crystal; space group; case; theory; remark; result
intermetallic ZrNbV4; F-43m; -; r2SCAN; -; lattice constant a 7.230 Å
LaTlSSe; R3m; -; HSE06; -; formation enthalpy -1.65 eV/atom
Fe2AgS3 (iron silver sulfide); Cmce; N_S center (4-fold site), 1-in-12 replacement; r2SCAN; doubtful: the cells may be in different spin or electronic states, so their differences needn't come from the stated change; energy of substitution 1.24 eV
intermetallic CoAu5In4; Cm; (010) surface, thickness t = 4.4 Å; HSE06; doubtful: it includes the strain energy of another functional's geometry; specific surface energy 0.79 J/m²
γ′-Fe3PtN; -; -; PBEsol; -; "mean density of states in a window of roughly ±0.4 eV centred on EF 0.864 states/eV per atom; spin polarization near EF -53.11 %; largest on-site spin moment 2.311 Bohr magnetons"
YMoN3 (yttrium molybdenum nitride); C2/c; vanadium dopant on a molybdenum site, 1-in-8 replacement; HSE06; -; "theoretical largest spacing between adjacent energy levels near the Fermi level 1.689 eV; theoretical occupied-unoccupied gap 1.171 eV; net spin magnetic moment per cell 1 Bohr magnetons; largest on-site spin moment 0.554 Bohr magnetons"
MgTl2SiTeSe3; Cm; -; HSEsol; -; theoretical E_gap 1.15 eV
Mg4La2PtPd; Amm2; (010) surface, 10.7 Å film; r2SCAN; -; mean density of states in a window of roughly ±0.2 eV centred on EF 0.701 states/eV per atom